DFT results

compound, symmetry, case, functional, remark, elastic Debye temperature θ_D [K]
intermetallic YNiIr, Imma, 1 + 1 superlattice, PET-OMat-S (machine-learned potential), -, 304.9
Hg2PbGeO6, R-3, 1 + 1 superlattice, MACE-MPA-0 (machine-learned potential), -, 341.5
ZrWSn2Se4S4, C2/m, 1 + 1 superlattice, PET-OMat-S (machine-learned potential), -, 209.6
intermetallic Ti2TaVMo2, Imm2, 1 + 1 superlattice, PET-OMAD-S (machine-learned potential), -, 317.8
Ga3AlN2P2, Cm, -, MACE-MPA-0 (machine-learned potential), -, 410.0
CuAu-I-type GaSb0.5As0.5, -, 1 + 1 superlattice, PBE, "doubtful: the k-mesh, or the interpolation on it, may be too coarse", 268.5
TmFe2SiGe, I4mm, 1 + 1 superlattice, PET-OMat-S (machine-learned potential), -, 376.4
V2NbCN2, Amm2, -, PET-MAD-S 1.6 (machine-learned potential), -, 706.6